PbS2 (P63mc)
functional: vdW-DF-cx
volumetric mass density: 6.48 g/cc
formation energy with respect to competing phases: 359 meV per atom
DOS at EF: 0.22 per eV per atom

Ti16Si31P (C2)
functional: DFT-r2SCAN
volumetric mass density: 4.14 g/cc
formation energy with respect to competing phases: 33 meV per atom
cohesive energy (E_coh): 5.18 eV per atom
DOS at EF: 0.33 per eV per atom